Formula; Space group; Theory; Average volume per atom [Å^3/atom]
Ni2Pd9Zn; P4/mmm; DFT-r2SCAN; 14.2